Computed values

SnMnAg2S4 in I-42m, +2% biaxial strain parallel to (001); LDA (remark: doubtful); density of states within about 0.2 eV of the Fermi energy 0.150 states/eV per atom; electron spin polarization in an energy window around E_F 24.05 %